Computed values

Calculations on S5TeZn6 (space group Cm) with r2SCAN+D4 yield a CBM effective mass of 0.19 m₀.

With r2SCAN meta-GGA, we obtain for Cu2I5Rb3 (space group Immm) a CBM effective mass of 0.40 m₀.

With HISS, we obtain for AsBaBiCaZn (space group Cmc21) a CBM effective mass of 0.13 m₀.

With DFT (PBEsol), we obtain for Ag2ZnSiS3Se (space group Cm) a CBM effective mass of 0.17 m₀.

With DFT (PBEsol), we obtain for AlGaNSb (space group Cc) a CBM effective mass of 0.08 m₀.

With DFT (PBEsol), we obtain for AgGa2NaS4 (space group I-4) a CBM effective mass of 0.19 m₀.

Calculations on AcCaGaO4 (space group I4mm) with AM05 yield a CBM effective mass of 0.56 m₀.

Calculations on BiClI2Mg3 (space group Pm) with LDA+SOC yield a CBM effective mass of 0.16 m₀.

With TM, we obtain for BaAg2SnS2Se2 (space group C2) a CBM effective mass of 0.28 m₀.

Calculations on Ca3PbS4 (space group P4/mmm) with TASK yield a CBM effective mass of 0.22 m₀.

Calculations on HfPb2SiO8 (space group I-4m2) with rMGGAC yield a CBM effective mass of 0.28 m₀.

Calculations on ordered Cs0.5Rb1.5S (space group P-4m2) with WC yield a CBM effective mass of 0.34 m₀.

Calculations on CaSn2Te3 (space group P-3m1) with GLLB-SC yield a CBM effective mass of 0.20 m₀.

Calculations on NaLaHf2O6 (space group R3) with HSE06 hybrid DFT yield a CBM effective mass of 1.58 m₀.

With r2SCAN meta-GGA, we obtain for Cu2Li2S4Ti (space group I-42m) a CBM effective mass of 1.83 m₀.

With rMGGAC, we obtain for BaSb2O4 (space group R-3m) a CBM effective mass of 1.51 m₀.